| Formula | System | Theory | Carbon-13 contact hyperfine coupling [MHz] | Dipolar ¹³C hyperfine coupling constant T (A∥ = a_iso + 2T) [MHz] | Voronoi atomic spin population ρ [electrons] | s contribution to the site's PAW-sphere spin magnetisation [electrons] | p-orbital spin population in the atom's PAW sphere [electrons] |
|---|---|---|---|---|---|---|---|
| 4H-carborundum | Si vacancy, 4H polytype, charge -3, spin 1/2, on the quasi-cubic site of Si, about Cs symmetry, nucleus: C with 3 Si at 1.78 to 1.79 Å, 3.39 Å from the atom with the most spin, mean of 2 alike | HSE | 12.2 | 6.07 | 0.062 | 0.003 | 0.033 |